Calculated properties

| Formula | Space group | System | Theory | Result |
|---|---|---|---|---|
| Engel's salt (KMgH₉C₂O₁₀) | - | neutral v_H defect (site 1 of 5), 46-atom cell | DD-r2SCANH | computed widest gap in the density of states around E_F 4.620 eV; computed E_gap (HOMO-LUMO) 4.134 eV; net spin magnetisation per cell 1 μB; largest single-site spin moment (m_max) 0.428 μB |
| Sc₄Ru₂PdGa | R3̄m | - | DFT-PBEsol | bulk modulus K 134 GPa |